Simulation summary

Calculations on CdMg2Zn2STe4 (Cm) with DFT-r2SCAN yield an E_f of -0.82 eV per atom.
Calculations on HgNb2Cl6 (C2/m, No. 12) with r2SCAN+D3(BJ)+SOC yield an E_f of -1.30 eV per atom.
With vdW-DF3-opt2, we obtain for IrCuAl2 (Fm-3m) an E_f of -0.57 eV per atom.
With MS2, we obtain for InCsS2 (I-4m2, No. 119) (remark: doubtful: it includes the strain energy of another functional's geometry) an E_f of -1.04 eV per atom.